{"compound": "tetragonal Au9AgIn2", "space_group": "No. 139", "system": "I4/mmm-ordered, unlike-pair fraction 67%", "method": "r2SCAN meta-GGA", "volume [Å³ per atom]": 18}
{"compound": "PdNi6Co3Sn2", "space_group": "P-3m1", "system": "on the lattice of PdNi6Au3Sn2", "method": "r2SCAN meta-GGA", "net magnetic moment [μB per atom]": 0.7}
{"compound": "orthorhombic MoIrCo5Al", "space_group": "No. 38", "system": "ε_biax = -1% in the (100) plane", "method": "r2SCAN meta-GGA", "energy relative to the unstrained cell [meV/atom]": 4.123, "mean in-plane stress, positive in tension [GPa]": -5.451}
{"compound": "tetragonal CoPt2", "space_group": "No. 141", "system": "spin polarization neglected", "method": "r2SCAN meta-GGA", "density of states within about 0.4 eV of the Fermi level [states/eV per atom]": 1.900}